Sc5Pt2As [I4/mcm]; r²SCAN; plasma frequency 1.82 eV; root-mean-square Fermi velocity 1.93 ×10⁵ m/s; product of electrical resistivity ρ and carrier mean free path λ 33.0 ×10⁻¹⁶ Ω m²; lowest Drude plasma frequency 1.63 eV; maximum plasma energy ħω_p 2.15 eV; ρλ along the most favorable axis 24.6 ×10⁻¹⁶ Ω m²
TiP-type zirconium monoarsenide; r²SCAN; plasma frequency 2.95 eV; root-mean-square Fermi velocity 4.43 ×10⁵ m/s; product of electrical resistivity ρ and carrier mean free path λ 27.2 ×10⁻¹⁶ Ω m²; lowest Drude plasma frequency 2.33 eV; maximum plasma energy ħω_p 3.22 eV; ρλ along the most favorable axis 23.7 ×10⁻¹⁶ Ω m²
Mg2Hf [I4/mmm]; r²SCAN; plasma frequency 3.95 eV; root-mean-square Fermi velocity 5.49 ×10⁵ m/s; product of electrical resistivity ρ and carrier mean free path λ 18.8 ×10⁻¹⁶ Ω m²; lowest Drude plasma frequency 2.10 eV; maximum plasma energy ħω_p 4.60 eV; ρλ along the most favorable axis 14.2 ×10⁻¹⁶ Ω m²
orthorhombic intermetallic HfZrAg₆ [Pmm2]; r²SCAN; plasma frequency 3.84 eV; root-mean-square Fermi velocity 4.21 ×10⁵ m/s; product of electrical resistivity ρ and carrier mean free path λ 14.8 ×10⁻¹⁶ Ω m²; lowest Drude plasma frequency 3.28 eV; maximum plasma energy ħω_p 4.73 eV; ρλ along the most favorable axis 9.71 ×10⁻¹⁶ Ω m²
orthorhombic intermetallic Y₂HfCo₂ [Immm]; r²SCAN; plasma frequency 2.70 eV; root-mean-square Fermi velocity 2.69 ×10⁵ m/s; product of electrical resistivity ρ and carrier mean free path λ 19.5 ×10⁻¹⁶ Ω m²; lowest Drude plasma frequency 1.70 eV; maximum plasma energy ħω_p 3.11 eV; ρλ along the most favorable axis 14.9 ×10⁻¹⁶ Ω m²
Nb12GaSn3 [Pmmm]; r²SCAN; plasma frequency 3.03 eV; root-mean-square Fermi velocity 2.10 ×10⁵ m/s; product of electrical resistivity ρ and carrier mean free path λ 12.4 ×10⁻¹⁶ Ω m²; lowest Drude plasma frequency 3.00 eV; maximum plasma energy ħω_p 3.07 eV; ρλ along the most favorable axis 12.0 ×10⁻¹⁶ Ω m²
SrMgAg2Al2 [P-3m1]; r²SCAN; plasma frequency 5.39 eV; root-mean-square Fermi velocity 8.11 ×10⁵ m/s; product of electrical resistivity ρ and carrier mean free path λ 14.9 ×10⁻¹⁶ Ω m²; lowest Drude plasma frequency 2.14 eV; maximum plasma energy ħω_p 6.42 eV; ρλ along the most favorable axis 10.8 ×10⁻¹⁶ Ω m²
orthorhombic intermetallic Ti₂ZnGa₃ [Cmmm]; r²SCAN; plasma frequency 4.45 eV; root-mean-square Fermi velocity 5.22 ×10⁵ m/s; product of electrical resistivity ρ and carrier mean free path λ 13.5 ×10⁻¹⁶ Ω m²; lowest Drude plasma frequency 3.78 eV; maximum plasma energy ħω_p 5.20 eV; ρλ along the most favorable axis 9.89 ×10⁻¹⁶ Ω m²
hexagonal cobalt monogermanide [P6/mmm]; r²SCAN; plasma frequency 5.13 eV; root-mean-square Fermi velocity 6.49 ×10⁵ m/s; product of electrical resistivity ρ and carrier mean free path λ 12.4 ×10⁻¹⁶ Ω m²; lowest Drude plasma frequency 2.31 eV; maximum plasma energy ħω_p 8.26 eV; ρλ along the most favorable axis 4.98 ×10⁻¹⁶ Ω m²
rhombohedral intermetallic Mg₃Rh₂Sn₂ [R-3m]; r²SCAN; plasma frequency 5.50 eV; root-mean-square Fermi velocity 8.14 ×10⁵ m/s; product of electrical resistivity ρ and carrier mean free path λ 13.9 ×10⁻¹⁶ Ω m²; lowest Drude plasma frequency 2.06 eV; maximum plasma energy ħω_p 6.57 eV; ρλ along the most favorable axis 9.88 ×10⁻¹⁶ Ω m²
hexagonal YIr₃Ge₂ (yttrium iridium germanide) [P6/mmm]; r²SCAN; plasma frequency 5.19 eV; root-mean-square Fermi velocity 7.85 ×10⁵ m/s; product of electrical resistivity ρ and carrier mean free path λ 15.9 ×10⁻¹⁶ Ω m²; lowest Drude plasma frequency 2.92 eV; maximum plasma energy ħω_p 7.98 eV; ρλ along the most favorable axis 7.26 ×10⁻¹⁶ Ω m²
orthorhombic La₅Zn₂N₂ (lanthanum zinc nitride) [Ima2]; r2SCAN+rVV10; plasma frequency 1.85 eV; root-mean-square Fermi velocity 2.31 ×10⁵ m/s; product of electrical resistivity ρ and carrier mean free path λ 36.4 ×10⁻¹⁶ Ω m²; lowest Drude plasma frequency 1.15 eV; maximum plasma energy ħω_p 2.28 eV; ρλ along the most favorable axis 26.3 ×10⁻¹⁶ Ω m²
Hf2Al3 [Fdd2]; r²SCAN; plasma frequency 3.42 eV; root-mean-square Fermi velocity 4.20 ×10⁵ m/s; product of electrical resistivity ρ and carrier mean free path λ 18.7 ×10⁻¹⁶ Ω m²; lowest Drude plasma frequency 2.78 eV; maximum plasma energy ħω_p 4.13 eV; ρλ along the most favorable axis 13.7 ×10⁻¹⁶ Ω m²
Nb7Ru [I4/mmm]; r²SCAN; plasma frequency 6.43 eV; root-mean-square Fermi velocity 5.86 ×10⁵ m/s; product of electrical resistivity ρ and carrier mean free path λ 7.53 ×10⁻¹⁶ Ω m²; lowest Drude plasma frequency 5.31 eV; maximum plasma energy ħω_p 6.92 eV; ρλ along the most favorable axis 6.50 ×10⁻¹⁶ Ω m²
tetragonal intermetallic NiAu₂Sn₂ [I4₁/amd]; r²SCAN; plasma frequency 6.21 eV; root-mean-square Fermi velocity 8.24 ×10⁵ m/s; product of electrical resistivity ρ and carrier mean free path λ 11.5 ×10⁻¹⁶ Ω m²; lowest Drude plasma frequency 5.12 eV; maximum plasma energy ħω_p 6.69 eV; ρλ along the most favorable axis 10.4 ×10⁻¹⁶ Ω m²
hexagonal intermetallic Hf₆PtIn₂ [P-62m]; r²SCAN; plasma frequency 3.80 eV; root-mean-square Fermi velocity 4.07 ×10⁵ m/s; product of electrical resistivity ρ and carrier mean free path λ 14.5 ×10⁻¹⁶ Ω m²; lowest Drude plasma frequency 1.72 eV; maximum plasma energy ħω_p 6.12 eV; ρλ along the most favorable axis 5.85 ×10⁻¹⁶ Ω m²